First-principles data

r2SCAN+rVV10 run on trisilylamine adsorbed on bare NiAl(110), coverage 1.08 per nm², intact (remark: at best metastable, as a reacted form is lower in r2SCAN+rVV10) finished: distortion energy of the surface on adsorption = 0.00 eV, molecular deformation energy on adsorption = 0.07 eV, E_int between the deformed adsorbate and surface = -0.59 eV, nonlocal correlation contribution to the adsorption energy (dispersion) = -0.39 eV
ωB97M-V/SMD//B3LYP-D4 run on Si-N bond scission by aqueous H3PO4 in Si(NH2)3-NHSi(NH2)3 (a model cluster for Si3N4), associative attack at 1 molar etchant, with 3 more water molecules included explicitly (remark: this method missed its lab check) finished: free energy of the pre-reaction complex with respect to the isolated reactants at 25 °C = -21.0 kJ mol⁻¹, relative Gibbs energy of TS1 (Si-O formation, 25 °C, separated reactants taken as zero) = -2.0 kJ mol⁻¹, Gibbs free energy of the first intermediate (adduct) relative to the separated reactants at 25 °C = -63.3 kJ mol⁻¹, Gibbs free energy of the second transition state (H transfer) relative to the separated reactants at 25 °C = -26.6 kJ mol⁻¹, Gibbs free energy of the second intermediate (adduct) relative to the separated reactants at 25 °C = -52.4 kJ mol⁻¹, Gibbs free energy of TS3 (Si-N bond cleavage) relative to the separated reactants at 25 °C = -43.1 kJ mol⁻¹
harmonic transition-state theory on rev-vdW-DF2 run on loss of one I atom from adsorbed SiI2 to the surface, forming SiI* and I*, on Si-terminated NbSi2(10-12) (remark: this method missed its lab check on barriers) finished: log10 of the reactive sticking probability at 300 °C = 0.0
DFT (r2SCAN) run on non-crystalline In–Ga–Zn oxide with [In]:[Ga]:[Zn] = 5:1:6, O atom (bonded to 1 In and 3 Zn; 3.38 Å from the defect) at an O vacancy (charge 0; the missing O was bonded to 2 In, 1 Ga and 1 Zn; nearest metals Ga at 1.6 Å, In at 1.8 Å, Zn at 2.3 Å, In at 2.7 Å and In at 3.5 Å) (remark: such values missed their lab check; a learned potential made the glass; the sign means little, as η is near 1) finished: electric quadrupole coupling constant C_Q of the O-17 nucleus = 1.13 MHz, electric field gradient asymmetry parameter = 0.96
hybrid DFT (HSE06) run on alpha-quartz SiO2 [P3221, no. 154], substitutional Ir impurity at the Si site, charge +2, spin 1/2, about C2 symmetry, nucleus: Si with 4 O at 1.58 to 1.74 Å, 3.23 Å from the atom with the most spin, mean of 2 alike finished: net spin within the atom's Voronoi cell = 0.000 electrons, p-projected spin magnetization within the atom's PAW sphere = -0.001 electrons
ωB97X-D3(BJ) run on gas-phase oxygen transfer Ru(dmbd)(CO)2 + N2O → RuO(dmbd)(CO)2 + N2, dmbd: 2,3-dimethylbutadiene (remark: spin-contaminated) finished: transition-state entropy at 298 K and 1 bar (relative to the separated reactants, singlet path) = -149.5 J/(mol K), zero-point contribution to the transition-state enthalpy (relative to the separated reactants, singlet path) = -6.3 kJ/mol
harmonic transition-state theory on optB88-vdW//rev-vdW-DF2 run on CO2* dissociation to CO* + O* on C/Ir(111) with 3.9 C atoms/nm², slab area 1.03 × 10⁻¹⁴ cm² per cell (remark: the same calculation in rev-vdW-DF2 missed its lab check on clean surfaces' barriers; the search may have missed a lower arrangement of the layer) finished: log10 of the forward rate constant in s⁻¹ at 200 °C = 0.1, log10 of the forward rate constant in s⁻¹ at 300 °C = 2.0, log10 of the forward rate constant in s⁻¹ at 400 °C = 3.2, log10 of the reverse rate constant in s⁻¹ at 300 °C, per site at unit coverages = 2.7, log10 of the reactive sticking probability at 300 °C, assuming no blocking by the layer = -9.9
scalar-relativistic CCSD(T) run on isolated neutral H–Na atom pair, b = 0 trajectory on the lowest electronic state found, as a function of relative translational energy (remark: not checked against measurements) finished: r_min at 1 eV = 1.180 Å, r_min at 3 eV = 1.050 Å, r_min at 10 eV = 0.793 Å, r_min at 30 eV = 0.519 Å, r_min at 100 eV = 0.3235 Å, r_min at 300 eV = 0.1961 Å
HSE06 on r2SCAN geometries run on InGaZnO4 (amorphous), O atom (bonded to 1 In, 1 Ga and 2 Zn; to 1 In and 2 Zn without the defect; 3.06 Å from the defect) at interstitial H (charge -1; as H on metal; nearest metals Zn at 1.7 Å, In at 1.8 Å, Zn at 2.8 Å, In at 2.8 Å and Ga at 2.9 Å) (remark: such values missed their lab check; a learned potential made the glass; usually not the lowest form at this charge; the sign means little, as η is near 1) finished: electric quadrupole coupling constant C_Q of the O-17 nucleus = 2.78 MHz
r2SCAN on r2SCAN+rVV10 geometries run on slab model of the monoclinic Hf0.5Zr0.5O2 (-111) surface (P21/c, free-standing, 4 cation layers), Hf/Zr/Hf/Zr plane sequence, bare faces (remark: not checked against measurements) finished: specific surface energy (mean of both faces) = 1.2 J m-2, ΔE vs. bulk monoclinic (P21/c) = 410.1 meV per cation, abs(E_vac(top face) − E_vac(bottom face)) = 0.00 eV
r2SCAN+rVV10//rev-vdW-DF2 run on CH3CHCH2 adsorbed on the Rh(211) surface (remark: the same calculation in rev-vdW-DF2 missed its lab check on binding energies; the slab's lower magnetic state isn't used) finished: Gibbs free energy change on adsorption (harmonic) at 200 °C and 10 Pa = -0.69 eV, Gibbs free energy change on adsorption (harmonic) at 300 °C and 10 Pa = -0.43 eV, Gibbs free energy change on adsorption (harmonic) at 400 °C and 10 Pa = -0.17 eV
r2SCAN with half a core hole run on non-crystalline In–Ga–Zn oxide with [In]:[Ga]:[Zn] = 3:1:2, O atom (neighbours Zn at 1.94 Å (which has 5 O), In at 2.12 Å (5 O), In at 2.31 Å (6 O), In at 2.33 Å (6 O)), no defects, quench #1, broadening = 1 eV, energy calibrated to expt. ZnO peak (remark: not checked against measurements; a learned potential made the glass) finished: peak absorption cross section at the oxygen K edge (1st peak out of 2) = 1.09 Mb, cross section at the 2nd of 2 maxima in the O K-edge NEXAFS = 0.95 Mb
r2SCAN ΔSCF on r2SCAN+rVV10 geometries run on a-HfO2 functionalized with OH at 6.7 groups/nm², surface O atom (bonded to 2 Hf, and to C of the adsorbate; 1.8 Å below the adsorbate-free surface's top heavy atom) beside reacted CH2 (turned into CH3 (with H from the slab, on O)), adsorbed at an areal density of 0.84/nm² (remark: its lab check passed, but had no case like this; one small patch, and a learned potential made the glass; other products may be lower) finished: O 1s core ionization energy (relative to the vacuum level of the surface with no adsorbate, calibrated using one experimental peak) = 535.91 eV, O 1s BE shift from the substrate signal = 1.56 eV, initial-state contribution to the O 1s core-level shift relative to the substrate peak = 0.83 eV, final-state (screening) contribution to the O 1s binding energy shift from the substrate line = 0.73 eV
transition-state theory on PBE0-D3(BJ) run on the gas-phase reaction MoF6 + H2 → MoHF5 + HF (remark: not checked against measurements) finished: log10 of the pseudo-first-order rate constant in s⁻¹ at 100 Pa of co-reactant and 200 °C = -12.9, log10 of the pseudo-first-order rate constant in s⁻¹ at 100 Pa of co-reactant and 300 °C = -9.8, log10 of the pseudo-first-order rate constant in s⁻¹ at 100 Pa of co-reactant and 400 °C = -7.7
transition-state theory on optB88-vdW//r2SCAN+rVV10 run on Si(100)-2×1:Cl, with a single Cl on every dimer atom, B2H6 adsorbed, cell footprint 1.18 nm², gas pressure set to 10 Pa (remark: not checked against measurements) finished: log₁₀ of the equilibrium fractional surface coverage of the undissociated molecule at 250 °C, reactions excluded = -8.1
CCSD(T)//ωB97X-D3(BJ) run on gaseous Lu(OH)2, name: dihydroxolutetium (remark: not checked against measurements) finished: IP_vert = 6.08 eV, adiabatic ionisation potential (AIP) = 6.07 eV, vertical electron affinity (VEA) = 0.93 eV, AEA = 1.05 eV, E(neutral) − E(anion) at the anion's equilibrium geometry = 1.01 eV
B2GP-PLYP-D3(BJ)//ωB97X-D3(BJ) run on gas-phase dissociative ionization e⁻ + CuEt → Cu⁺ + C2H5 + 2 e⁻ (remark: not checked against measurements) finished: thermodynamic energy threshold E_thr at 0 K = 10.02 eV
HSE06-D3(BJ)//r2SCAN+rVV10 run on β-phase Si3N4(0001) covered by 6.0 OH and 6.0 NH per nm², reaction RuCpEt(CO)2 → Ru(C5H5)Et(CO)* + CO (RuCpEt(CO)2 = dicarbonyl(cyclopentadienyl)(ethyl)ruthenium), 1.50 nm² of surface per supercell (remark: r2SCAN+rVV10 missed its lab check on barriers; the slab has a lower form) finished: activation energy E_a referenced to the adsorbed state = 2.17 eV, transition-state energy relative to the separated reactants = 1.45 eV
r2SCAN+rVV10 run on a shorted capacitor of wurtzite Al0.67Sc0.33N (0001) between V(001) electrodes, 8 cation planes thick, ordered alloy with zigzag chains of the rarer cation, bcc V strained to fit the film, single domain, planes counted from the interface that the polarization points away from (remark: not checked against measurements; the electrode is strained by up to 5.4%; an interface reacted) finished: cation ⟨q_Bader⟩ in cation layer 1 = 1.70 e, cation ⟨q_Bader⟩ in cation layer 2 = 2.23 e, cation ⟨q_Bader⟩ in cation layer 3 = 2.23 e, cation ⟨q_Bader⟩ in cation layer 4 = 2.23 e, cation ⟨q_Bader⟩ in cation layer 5 = 2.23 e, cation ⟨q_Bader⟩ in cation layer 6 = 2.23 e
DFT (r2SCAN) run on Hf impurity at the (10-11) symmetric tilt boundary with [1-210] tilt axis in hexagonal close-packed Ru, 0.66 nm² per solute atom (remark: this method missed its lab check) finished: segregation energy at the most stable site, relative to a substitutional site in bulk Ru (negative = favorable segregation) = -0.52 eV
RPBE + defect scattering theory run on cubic Ta [Im-3m, no. 229], B interstitial finished: dilute-limit defect resistivity per at.% = 5.81 μΩ cm per at.%
DFT (PBEsol) run on charge-compensated Y/Sc co-doped polar orthorhombic ZrO2 (Pca2_1) with Y on 3.12% and Sc on 3.12% of cation sites and vacancies on 1.56% of O sites, unstressed, one Zr30YScO63 special quasi-random structure, single-domain, long axis labelled 1, positive 3 along the polarization relative to the fluorite parent phase (remark: not checked against measurements) finished: piezoelectric stress coefficient e33 = -1.37 C m⁻², piezoelectric stress coefficient e31 = -1.26 C m⁻², piezoelectric stress coefficient e32 = -1.56 C m⁻², piezoelectric stress coefficient e15 = -0.20 C m⁻², piezoelectric stress coefficient e24 = 0.77 C m⁻²
rev-vdW-DF2 on r2SCAN+rVV10 geometries run on one Ag atom on a free-standing 1H-MoSe2 sheet with an O impurity on one Se site of the upper surface (remark: the same calculation in r2SCAN+rVV10 missed its lab check) finished: E_b at the lowest-energy site, relative to the free atom (positive = bound) = 0.74 eV, energy at the penetration transition state, referenced to the free atom = 3.26 eV, lowest-energy-site energy with respect to an adatom on the pristine monolayer = -0.04 eV, energy at the through-sheet saddle point with respect to an adatom on the defect-free sheet = 3.96 eV
PBE0-D3(BJ)/SMD//B3LYP-D4 with no outer waters run on aqueous-phase ligand substitution [Ga(C2H4NO2)(H2O)4]²⁺ + C2H4NO2⁻ → [Ga(C2H4NO2)2(H2O)2]⁺ + 2 H2O, ligand, in any protonation state: glycinate (remark: the same calculation in ωB97M-V/SMD missed its lab check; the method's mean absolute error on like measurements is 8.8 log units) finished: log10 of the stability constant at 25 °C = 20.5